DFT results

The band of the symmetric Si-Cl stretch of Cl bonded to Si (mixed with the Si-Si stretch of Si bonded to C, two Cl and Si; one mode per cell) at the reacting site after the step Si-H* + Si(nPr)Cl3 → Si-Si(nPr)Cl2* + HCl on Si(100)-(2×1), with one H on each dimer atom (1.2 nm² cell) was studied in r2SCAN+rVV10 (remark: the product may have lower forms), where its harmonic normal-mode frequency equals 516 cm^-1 and its harmonic wavenumber after deuteration (H → D) equals 489 cm^-1.